Calculated properties

perovskite (SrTiO3)_4 containing 3 substitutional Ba at Sr positions (lowest-energy configuration found, zero stress, space group Pm, pseudocubic axes with a ≤ b ≤ c) was studied in PBEsol on r2SCAN+rVV10 geometries (remark: not checked against measurements; a lower form of the perovskite cell exists), where its average Born effective charge of Ba along the a axis equals 2.77 e, its average Born dynamical charge of Ba along b equals 2.79 e, its Born effective charge along c averaged over all Ba ions equals 2.79 e, its average Born effective charge of Sr along the a axis equals 2.61 e, its average Born dynamical charge of Sr along b equals 2.60 e and its Born effective charge along c averaged over all Sr ions equals 2.60 e.

Within PBEsol on r2SCAN+rVV10 geometries, perovskite-type BaZrO3 (film orientation: (111), biaxial strain: 0%, SG: C2/m, axes: pseudocubic, a ≤ b ≤ c) (remark: not checked against measurements; its symmetry isn't settled) is found to have an average Born effective charge of Ba along the a axis of 2.74 e, an average Born dynamical charge of Ba along b of 2.74 e, a Born effective charge along c averaged over all Ba ions of 2.76 e, an average Born effective charge of Zr along the a axis of 6.10 e, an average Born dynamical charge of Zr along b of 6.10 e and a Born effective charge along c averaged over all Zr ions of 6.11 e.

Within PBEsol on r2SCAN+rVV10 geometries, perovskite (BaTiO3)_8 containing 4 substitutional Sn at Ti positions (stress-free SQS, single configuration, sp. gr. Cc, pseudocubic c ≥ b ≥ a) (remark: not checked against measurements) is found to have an average Born effective charge of Ba along the a axis of 2.79 e, an average Born dynamical charge of Ba along b of 2.79 e, a Born effective charge along c averaged over all Ba ions of 2.79 e, an average Born effective charge of Ti along the a axis of 5.84 e, an average Born dynamical charge of Ti along b of 5.72 e and a Born effective charge along c averaged over all Ti ions of 5.72 e.